DFT results

* NiBNBi (space group P4/nmm), sheet, 2 layers: DFT (LDA) work function Φ 3.73 eV
* NbS2Cl2 (space group C2/m), 2D slab, number of layers: 1: optB88-vdW heat of formation -1.30 eV per atom
* BaBe3O4 (space group P-62c), Cl substituting for O (5-fold site), 1 in 32: DFT-PBEsol total magnetic moment per cell 1 Bohr magnetons, maximum atom-resolved spin moment 0.030 Bohr magnetons
* LiMoC2 (space group R-3m), (11-20) face, 7.7 Å thick: DFT-PBEsol calculated energy gap 0.00 eV
* zirconium disulfide (space group P63mc), 2D slab, N = 2 layers: HSE06@PBE EA 4.88 eV
* CoNiSnSi (space group P4mm), (110) surface, 4.5 Å film: DFT-PBE surface energy γ 0.81 J/m^2
* ordered Sn0.5Si0.5O2 (space group Cmmm): rigid-ion Morse (force field) Hill shear modulus 118.3 GPa, VRH Young's modulus 308.2 GPa
* NaTl-type LiCd (space group Fd-3m), (111) face, 3.8 Å thick: DFT-PBEsol surface energy γ 1.05 J/m^2
* I-copper tungsten sulfide, 2D slab, number of layers: 1: PET-OMAD-S+D3(BJ) (machine-learned potential) heat of formation -0.31 eV per atom
* wurtzite AlP (space group P63mc), (11-20) surface, 7.7 Å film: DFT (LDA) surface energy γ 1.05 J/m^2
* Al2SeS (space group Pmn21), (100) surface, 7.5 Å film: PET-MAD-S 1.6+D3(BJ) (machine-learned potential) surface energy γ 0.77 J/m^2
* ordered MoS1.25Te0.75 (space group Pm): PBE+D3(BJ) cell volume per atom 19.8 A^3/atom
* TaNbCN (space group P3m1): DFT (r2SCAN) density of states N(E) averaged over approximately EF ± 0.4 eV 0.492 states/eV per atom
* Cu (space group Fm-3m), (311) surface, 4.3 Å film: EAM (force field) surface energy γ 1.40 J/m^2; vs experimental value: Cu (Fm-3m): mean surface energy 1.65 J/m²
* cubic diamond (carbon): DFT (r2SCAN) unit-cell parameter a 3.563 Å, ρ 3.527 g/cm^3, mean nearest-neighbour distance 1.543 Å, average bond length from C to its 4 closest atoms 1.543 Å; vs experimental value: a = 3.567 Å (diamond, 298 K, recovered after high-pressure laser heating, powder XRD), density 3.515 g/cm³ (diamond, 298 K)
* alpha-bismuth, (0001) face, 3.9 Å thick: DFT-PBE ionisation energy 4.23 eV